Calculated properties

Q: What does vdW-DF give for a neutral H interstitial defect (Hᵢ) in CaF₈HfLi₂ (I4̄, no. 82) (simulation box of 24 atoms)?
A: The theoretical maximum gap around the Fermi energy is 2.889 eV and the theoretical gap between the highest occupied and lowest unoccupied levels is 2.889 eV.

Task: estimate the r2SCAN meta-GGA result for a Cd dopant on an Al site (Cd(Al)) (site 1 of 2) in Al₂As₆BGa₃ (P1, no. 1) (on 1 of 4 sublattice sites).
Answer: theoretical maximum gap around the Fermi energy 0.418 eV and theoretical gap between the highest occupied and lowest unoccupied levels 0.000 eV